Crystal; Symmetry; System; Functional; Remark; Result
Sn2GeSi5; Pmm2; -; PET-OMAD-S (machine-learned potential); -; atomic volume 23.5 Å³/atom
gallium aluminum arsenide Ga3AlAs4; Pm; +4.5% [001]/[100] shear strain; DFT-PBE; -; electron effective mass 0.04 m₀
Nb2Si4C5; R-3m; -; PET-OMat-S (machine-learned potential); doubtful: it includes the strain energy of another functional's geometry; ΔEf -0.04 eV/atom
Sn2Se3Te; -; two-dimensional (2D) nanosheet, same cell size and shape as W2Se3Te; DFT (LDA); -; calculated band-gap energy 0.00 eV
Ga2TeSe; -; two-dimensional (2D) nanosheet, εxx = +4.5%, other strain components zero, x ∥ shortest lattice vector; PET-OMat-S+D3(BJ) (machine-learned potential); -; lowest Γ-point phonon frequency excluding acoustic modes (imaginary reported as negative) 45.60 cm-1
InGa3Se3S; P3m1; +1.5% uniaxial strain along [1-100]; r²SCAN+rVV10; -; atomic volume 25.1 Å³/atom
Sn2SeTe; P4/mmm; on the lattice of Pb2SeTe; DFT-PBEsol; -; "average nearest-neighbor distance 3.143 angstrom; mean Sn-site bond distance (CN = 6) 3.144 angstrom"
Ho4MnS7; Cm; -; DFT-PBE; -; ΔEf -2.08 eV/atom